{"formula": "Zr6Ni16Al7", "sg": "Fm-3m", "xc": "r2SCAN meta-GGA", "volume-specific absorption cross-section σ_abs/V of a small sphere in H₂O (400–700 nm) [μm²/μm³]": 15, "volume-specific absorption cross-section σ_abs/V of a small sphere in H₂O (700–1350 nm) [μm²/μm³]": 5.2}
{"formula": "monoclinic YVO₃", "sg": "No. 15", "xc": "r²SCAN+U", "avg. Bader charge (Y) [e]": 2.22, "avg. Bader charge (V) [e]": 1.93, "avg. Bader charge (O) [e]": -1.38}
{"formula": "ScZr12In3", "sg": "P4/mmm", "xc": "r2SCAN meta-GGA", "reflectivity at 450 nm [%]": 53, "reflectivity at 550 nm [%]": 56, "reflectivity at 633 nm [%]": 60, "reflectivity at 650 nm [%]": 60}
{"formula": "tetragonal Au₅InSb", "sg": "No. 123", "xc": "r2SCAN meta-GGA", "imaginary part of the interband dielectric function at 3 eV": 6.6, "imaginary part of the interband dielectric function at 5 eV": 4.9}